DFT results

barium sulfite (P21/m, monoclinic)
functional: DFT-r2SCAN
density: 4.410 g/cm³
mean distance to the nearest neighbour: 1.786 Å
lattice constant a: 4.664 Å
lattice constant b: 5.500 Å
lattice constant c: 6.639 Å
β of the conventional cell: 106.0 °
experiment: density 4.44 g/cm³

TaNS (C2/m, monoclinic)
functional: r²SCAN+D3(BJ)-ATM
hole mass (harmonic mean over directions): 1.100 m_e